Within PET-OMat-S (machine-learned potential), Ni4Mn3Cu (Fmm2, no. 42) (remark: doubtful: the cell and its end members may not have kept one structure) is found to have a NiCu–NiMn mixing energy (Pmmn endmembers as reference) of 26.01 meV atom⁻¹.

Ni2MnCu (C2/c) was studied in r²SCAN+rVV10 (remark: not the ground state; doubtful: it includes the strain energy of another functional's geometry), where its NiCu–NiMn mixing energy (Pmmn endmembers as reference) equals -213.3 meV atom⁻¹.